Simulation summary

Crystal, Space group, System, Method, Result, experiment
Mg22Ti6O27, P-1, -, r²SCAN, calculated density 3.98 g/cm3; decomposition energy (negative if stable) 39 meV per atom; cohesive energy per atom 5.45 eV/atom, -
SrPtO3, Pbca, -, r²SCAN, calculated density 7.87 g/cm3; decomposition energy (negative if stable) 12 meV per atom; cohesive energy per atom 4.91 eV/atom, -
PtNa3O4, "I4/m, No. 87", -, r²SCAN, calculated density 5.12 g/cm3; cohesive energy per atom 3.71 eV/atom, -
Sc2Ge3Br12, "P31m, No. 157", NM calculation, r2SCAN+rVV10, calculated density 4.14 g/cm3; cohesive energy per atom 3.46 eV/atom, -
ZnBeSi2N4, I-4, -, r²SCAN, calculated density 4.18 g/cm3; decomposition energy (negative if stable) 51 meV per atom; cohesive energy per atom 5.35 eV/atom, -
Ca3Ge2, "R-3, No. 148", -, r²SCAN, calculated density 3.16 g/cm3; decomposition energy (negative if stable) 57 meV per atom; cohesive energy per atom 3.48 eV/atom, -
Zr4CsN5, "Cmmm, No. 65", -, r2SCAN+rVV10, calculated density 6.15 g/cm3; decomposition energy (negative if stable) 179 meV per atom; cohesive energy per atom 6.41 eV/atom; electronic density of states at the Fermi level N(EF) 0.16 per eV per atom, -
Hf2Al, P63/mmc, -, r²SCAN, calculated density 10.77 g/cm3; decomposition energy (negative if stable) 37 meV per atom; cohesive energy per atom 5.75 eV/atom; electronic density of states at the Fermi level N(EF) 0.77 per eV per atom, Hf2Al (I4/mcm): density = 10.283 g/cm³ (X-ray)
GaTaO4, Cmmm, -, r²SCAN, calculated density 8.01 g/cm3; cohesive energy per atom 6.35 eV/atom, -
YGe3, "R-3m, No. 166", -, r²SCAN, calculated density 5.72 g/cm3; decomposition energy (negative if stable) 173 meV per atom; cohesive energy per atom 4.28 eV/atom; electronic density of states at the Fermi level N(EF) 0.21 per eV per atom, -
Ti5C3O2, "C2/m, No. 12", -, r²SCAN, calculated density 5.10 g/cm3; decomposition energy (negative if stable) -2 meV per atom; cohesive energy per atom 6.98 eV/atom; electronic density of states at the Fermi level N(EF) 0.34 per eV per atom, -
Ti2Cu2GeSi, P4/nmm, -, r²SCAN, calculated density 6.36 g/cm3; decomposition energy (negative if stable) 5 meV per atom; cohesive energy per atom 4.81 eV/atom; electronic density of states at the Fermi level N(EF) 0.32 per eV per atom, -
Au2Zr2HfN2, "R-3m, No. 166", -, r²SCAN, calculated density 12.08 g/cm3; decomposition energy (negative if stable) 175 meV per atom; cohesive energy per atom 6.10 eV/atom; electronic density of states at the Fermi level N(EF) 0.35 per eV per atom, -
Ba3YIn2O4, P4/nmm, -, r²SCAN, calculated density 5.82 g/cm3; decomposition energy (negative if stable) 64 meV per atom; cohesive energy per atom 5.06 eV/atom; electronic density of states at the Fermi level N(EF) 0.06 per eV per atom, -
Cd5Te4Se, P3m1, -, r2SCAN+rVV10, calculated density 5.74 g/cm3; decomposition energy (negative if stable) 14 meV per atom; cohesive energy per atom 2.48 eV/atom, -
LiCuMgSnS4, Pc, -, r²SCAN, calculated density 3.32 g/cm3; decomposition energy (negative if stable) 16 meV per atom; cohesive energy per atom 3.75 eV/atom, -
KMoO4H, "P2_12_12_1, No. 19", -, r²SCAN, calculated density 3.09 g/cm3; decomposition energy (negative if stable) 46 meV per atom; cohesive energy per atom 4.83 eV/atom, "KMoO4H (triclinic, P-1): density = 3.24 g/cm³ (single crystal, directly measured density)"
NiMgP, "Pnma, No. 62", -, r²SCAN, calculated density 4.70 g/cm3; cohesive energy per atom 3.90 eV/atom; electronic density of states at the Fermi level N(EF) 0.425 per eV per atom, -
Hf4Ge2Si4SbTe, "Amm2, No. 38", -, GGA-PBEsol, calculated density 9.33 g/cm3; decomposition energy (negative if stable) 18 meV per atom; electronic density of states at the Fermi level N(EF) 0.26 per eV per atom, -
B1 hafnium(III) nitride, -, -, r²SCAN, calculated density 13.82 g/cm3; decomposition energy (negative if stable) 37 meV per atom; cohesive energy per atom 7.52 eV/atom; electronic density of states at the Fermi level N(EF) 0.30 per eV per atom, "density = 13.9 g/cm³ (cubic), cohesive energy = 8.03 eV per atom (NaCl type)"
Sc2O2Te, "P2_1/m, No. 11", -, r²SCAN, calculated density 4.85 g/cm3; decomposition energy (negative if stable) -9 meV per atom; cohesive energy per atom 6.26 eV/atom, -
NiCoMnGe, "F-43m, No. 216", -, r²SCAN, calculated density 8.43 g/cm3; cohesive energy per atom 4.41 eV/atom; electronic density of states at the Fermi level N(EF) 0.25 per eV per atom, -
K2Sn2O3, I213, -, r²SCAN, calculated density 4.13 g/cm3; decomposition energy (negative if stable) -54 meV per atom; cohesive energy per atom 3.96 eV/atom, "K2Sn2O3 (rhombohedral, R-3m): density = 3.98 g/cm³"
Ce2Sr2O5, "Pbam, No. 55", -, r²SCAN, calculated density 5.81 g/cm3; decomposition energy (negative if stable) 31 meV per atom; cohesive energy per atom 6.18 eV/atom, -
LiMgGeO5B, "Pbam, No. 55", -, r2SCAN+rVV10, calculated density 4.09 g/cm3; cohesive energy per atom 5.61 eV/atom, -
rubidium dititanate (Rb2Ti2O5), "Cmce, No. 64", -, r²SCAN, calculated density 2.97 g/cm3; decomposition energy (negative if stable) 48 meV per atom; cohesive energy per atom 5.64 eV/atom, -
Bi2Zr3Mg, "P-4m2, No. 115", -, r2SCAN+rVV10, calculated density 8.45 g/cm3; decomposition energy (negative if stable) 144 meV per atom; cohesive energy per atom 4.44 eV/atom; electronic density of states at the Fermi level N(EF) 0.75 per eV per atom, -
CaTc2Ge2, I4/mmm, -, r²SCAN, calculated density 6.88 g/cm3; decomposition energy (negative if stable) 55 meV per atom; cohesive energy per atom 4.82 eV/atom; electronic density of states at the Fermi level N(EF) 0.53 per eV per atom, -
CdTi7B12Sb, "P3m1, No. 156", -, r²SCAN, calculated density 5.39 g/cm3; cohesive energy per atom 6.23 eV/atom; electronic density of states at the Fermi level N(EF) 0.256 per eV per atom, -
Ho2YbN2, P-3m1, -, r2SCAN+D4, calculated density 9.90 g/cm3; decomposition energy (negative if stable) 139 meV per atom, -
Sc5Se6S2, "P4_332, No. 212", -, r2SCAN+rVV10, calculated density 4.10 g/cm3; decomposition energy (negative if stable) 81 meV per atom; cohesive energy per atom 5.22 eV/atom; electronic density of states at the Fermi level N(EF) 0.33 per eV per atom, -
LaSiC6, "Pmmn, No. 59", -, r2SCAN+D4, calculated density 4.06 g/cm3; decomposition energy (negative if stable) 32 meV per atom; electronic density of states at the Fermi level N(EF) 0.23 per eV per atom, -